DFT results

When a neutral In vacancy (site 1 of 8) in In8N3Sb5 in Cm (48-atom cell, from the pure elements) is calculated with GGA-PBEsol, the defect formation energy is 0.7 eV. When the YbB6(110) surface in Pm-3m (5.8 Å thick film) is calculated with r²SCAN, the surface energy is 3.2 J/m².